{"compound": "lithium and tantalum co-doped AlN, hexagonal BN-like polymorph with planarity enforced, 8.33% and 8.33% of cation sites respectively", "system": "relaxed lattice parameters and positions (zero stress), one Al40Li4Ta4N48 SQS, no configurational averaging", "method": "r²SCAN+rVV10", "volume per cation [Å3]": 20.15, "ratio of the c to the a lattice parameter": 1.269}
{"compound": "Be-substituted polar orthorhombic HfO2 with Be on 3.12% of cation sites and 1.56% of the O sites vacant to compensate it", "system": "biaxially strained (0%) (111) film, single Hf31BeO63 SQS, coherent polarization reversal through the tetragonal structure", "method": "r²SCAN+rVV10", "remark": "the tetragonal structure is distorted", "average volume per cation in the transition-state structure [Å3]": 33.10, "calculated Eg (at the transition state) [eV]": 4.82}
{"compound": "polar orthorhombic (Pca21) Hf0.5Zr0.5O2 with N on 3.12% of the anion sites and compensating vacancies on 1.56% of the O sites", "system": "(001) thin film under -2% biaxial strain, one quasirandom Hf16Zr16O61N2 supercell", "method": "r²SCAN+rVV10", "volume per cation [Å3]": 32.71, "mean polar shift of the anions from ideal fluorite positions [Å]": 0.287, "(σxx + σyy)/2 with z along the plane normal, tensile positive [GPa]": -10.1}
{"compound": "layered hexagonal (held flat) GaN with Nd on 25% of the cation sites", "system": "stress-free, one quasi-random Ga36Nd12N48 cell", "method": "r²SCAN+rVV10", "volume per cation [Å3]": 26.55, "ratio of the c to the a lattice parameter": 1.436}
{"compound": "zinc blende ZnO with Na on 8.33% of the cation sites and Sc on 8.33% of the cation sites", "system": "stress-free, one quasi-random Zn40Na4Sc4O48 cell", "method": "r²SCAN+rVV10", "volume per cation [Å3]": 24.22}
{"compound": "wurtzite-type GaN with chromium substituted on 25% of the cation sites", "system": "relaxed lattice parameters and positions (zero stress), one Ga36Cr12N48 SQS, no configurational averaging", "method": "r²SCAN+rVV10", "volume per cation [Å3]": 22.75, "ratio of the c to the a lattice parameter": 1.616, "mean wurtzite u value": 0.3782, "N↑ − N↓ spin moment per cell, starting from parallel spins [Bohr magnetons]": 36}
{"compound": "Nd-doped monoclinic ZrO2 (P21/c) with Nd on 6.25% of cation sites and charge-compensating vacancies on 1.56% of O sites", "system": "εxx = εyy = -2% referred to the polar phase's (001) plane, this phase's own lowest-energy orientation, one SQS realization, Zr30Nd2O63", "method": "r²SCAN+rVV10", "volume per cation [Å3]": 34.41, "(σxx + σyy)/2 with z along the plane normal, tensile positive [GPa]": -9.0}
{"compound": "antipolar Pbca phase of ZrO2 with Al substituted on 12.5% of the cation sites and 3.12% of the O sites vacant for charge compensation", "system": "εxx = εyy = 0% referred to the polar phase's (001) plane, this phase's own lowest-energy orientation, one SQS realization, Zr28Al4O62", "method": "r²SCAN+rVV10", "volume per cation [Å3]": 32.97, "(σxx + σyy)/2 with z along the plane normal, tensile positive [GPa]": 0.8}
{"compound": "polar orthorhombic (Pca21) ZrO2 with Sc on 6.25% of the cation sites and H on 3.12% of the anion sites", "system": "stress-free, one quasi-random Zr30Sc2O62H2 cell", "method": "r²SCAN+rVV10", "volume per cation [Å3]": 33.81, "mean polar shift of the anions from ideal fluorite positions [Å]": 0.283}
{"compound": "ferroelectric Pca21-phase Hf0.5Zr0.5O2 with uncompensated V_O (3.12% of O sites)", "system": "film orientation (001), -2% biaxial strain, single quasi-random Hf16Zr16O62 supercell, lowest unconstrained path located for switching 32 formula units", "method": "r²SCAN+rVV10", "average volume per cation in the transition-state structure [Å3]": 32.46, "calculated Eg (at the transition state) [eV]": 1.75}
{"compound": "zinc and zirconium co-doped AlN, hexagonal BN-like polymorph with planarity enforced, 16.7% and 16.7% of cation sites respectively", "system": "in-plane cell vectors of the wurtzite phase's (0001) plane scaled by +1% biaxial strain, one special quasi-random Al32Zn8Zr8N48 cell", "method": "r²SCAN+rVV10", "volume per cation [Å3]": 20.99, "ratio of the c to the a lattice parameter": 1.408, "(σxx + σyy)/2 with z along the plane normal, tensile positive [GPa]": -18.0}
{"compound": "Tm-substituted polar orthorhombic HfO2 with Tm on 6.25% of cation sites and 1.56% of the O sites vacant to compensate it", "system": "unstressed, a single quasi-random Hf30Tm2O63 supercell, uniform P reversal in which polar and spacer layers trade places", "method": "r²SCAN+rVV10", "remark": "another path to the same state is lower; 4f levels left out", "average volume per cation in the transition-state structure [Å3]": 35.52, "calculated Eg (at the transition state) [eV]": 4.01}